Simulation summary

A vanadium-on-silicon substitution complexed with a chlorine-on-carbon substitution in 4H-carborundum in P63mc (4H polytype, charge +2, spin 1, on the quasi-cubic site of C and the quasi-cubic site of Si, about C3v symmetry, nucleus: V with 4 C at 1.98 to 2.41 Å and 1 Cl at 2.35 Å, part of the defect and with the most spin) was studied in PBEsol on HSE06 geometries (remark: not checked against measurements), where its CQ(⁵¹V) equals -5.82 MHz.